compound, system, theory, remark, molecular adsorption energy (negative if bound) [eV]
amorphous Al2O3 film surface with an areal OH density of 7.2/nm², "MoOF4 adsorbed on a full inhibitor layer of (dimethylamino)trimethylsilane (bound by SiMe3(NMe2) + H* → SiC3H9* + C2H7N; 2.7 per nm²), lateral cell area: 1.11 nm²", HSE06-D3(BJ)//r2SCAN+rVV10, not checked against measurements; one patch of a glass that a learned potential made; the slab has a lower form, -0.72